DFT results

Within DFT-r2SCAN, trigonal CaPb$_2$S$_3$ (#164) is found to have a ΔH$_f$ of -1.27 eV atom⁻¹.
Within RPA@r²SCAN, tetragonal Ru$_2$PtGa$_3$ (#123) (remark: doubtful: it includes the strain energy of another functional's geometry) is found to have a ΔH$_f$ of -0.47 eV atom⁻¹.
Within DFT-PBEsol, monoclinic LuY$_5$Bi$_6$ (#12) is found to have a ΔH$_f$ of -0.93 eV atom⁻¹.
tetragonal SrAuGe$_3$ (#107) was studied in DFT-HSE06, where its ΔH$_f$ equals -0.39 eV atom⁻¹.
Within LAK, orthorhombic Ag$_2$AsOF$_5$ (#44) (remark: doubtful: it includes the strain energy of another functional's geometry) is found to have a ΔH$_f$ of -1.76 eV atom⁻¹.
Within PET-MAD-S 1.6 (machine-learned potential), Ba2IrRhAs2F2 (P-4m2) is found to have a ΔH$_f$ of -2.12 eV atom⁻¹.
tetragonal Cs$_2$ZnCdAs$_2$ (#115) was studied in PBEsol+D3(BJ) (remark: doubtful: it includes the strain energy of another functional's geometry), where its ΔH$_f$ equals -0.40 eV atom⁻¹.
rhombohedral Rb$_2$KCu$_3$Sb$_2$ (#166) was studied in r²SCAN+D3(BJ) (remark: doubtful: it includes the strain energy of another functional's geometry), where its ΔH$_f$ equals -0.23 eV atom⁻¹.
wurtzite-kesterite Ag$_2$ZnSiS$_4$ was studied in N12 (remark: doubtful: it includes the strain energy of another functional's geometry), where its ΔH$_f$ equals -0.46 eV atom⁻¹.
Within r²SCAN+SOC, rhombohedral W$_4$C$_3$ (#166) is found to have a ΔH$_f$ of 0.20 eV atom⁻¹.
hexagonal SrLi$_6$Zn$_4$ (#187) was studied in r²SCAN+rVV10+SOC, where its ΔH$_f$ equals -0.08 eV atom⁻¹.
trigonal InGa$_2$Al$_3$As$_6$ (#156) was studied in DFT-PBEsol, where its ΔH$_f$ equals -0.33 eV atom⁻¹.